DFT results

harmonic transition-state theory on optB88-vdW//rev-vdW-DF2 gives the elementary step *RuOF$_{4}$ + *SiH$_{3}$ → *RuOF$_{3}$ + *SiH$_{3}$F on the Ru(0001) surface (remark: the same calculation in rev-vdW-DF2 missed its lab check on barriers; only an estimate, as no saddle converged; a reactant or product has no intact minimum) a log10 of the forward rate constant in s⁻¹ at 200 °C, per site at unit coverages of 7.4, a log10 of the forward rate constant in s⁻¹ at 300 °C, per site at unit coverages of 8.4 and a log10 of the forward rate constant in s⁻¹ at 400 °C, per site at unit coverages of 9.1. harmonic transition-state theory on RPBE//rev-vdW-DF2 gives the reaction CH3CH2C(O)CHCHCCH* + O* → CH3CHC(O)CHCHCCH* + OH* on Mo(110) (remark: the barrier may be too low, as DFT didn't follow the whole path) a log10 of the forward rate constant in s⁻¹ at 200 °C, per site at unit coverages of -4.4, a log10 of the forward rate constant in s⁻¹ at 300 °C, per site at unit coverages of -1.4, a log10 of the forward rate constant in s⁻¹ at 400 °C, per site at unit coverages of 0.7 and a log10 of the backward rate constant in site⁻¹ s⁻¹ at 300 °C and unit coverages of 7.3.